DFT results

formula; symmetry; method; V_zz at the O nucleus [×10²¹ V/m²]; O quadrupolar asymmetry parameter η_Q; magnitude of C_Q(O) [MHz]; highest O NQR frequency [MHz]; V_zz at the N nucleus [×10²¹ V/m²]; N quadrupolar asymmetry parameter η_Q
monoclinic C₇H₅ONS; #4; r2SCAN+rVV10; 14.8; 0.36; 9.19; 2.69; -6.17; 0.34